Computed values

Ge5Si (P-3m1) (-3% biaxial strain in the (0001) plane) was studied in r²SCAN (remark: without LO-TO splitting), where its maximum zone-center phonon frequency (no LO-TO splitting) equals 424 1/cm. Within GGA-PBEsol, half-Heusler NiHfSi (remark: without LO-TO splitting) is found to have a maximum zone-center phonon frequency (no LO-TO splitting) of 311 1/cm. CdHgCs4Te2 (R-3m) was studied in PET-OMAD-S (machine-learned potential) (remark: without LO-TO splitting), where its maximum zone-center phonon frequency (no LO-TO splitting) equals 76 1/cm. Within PET-MAD-S 1.6 (machine-learned potential), RuOsAs4 (P2/m) (-1.5% uniaxial strain along [001]) (remark: without LO-TO splitting) is found to have a maximum zone-center phonon frequency (no LO-TO splitting) of 318 1/cm.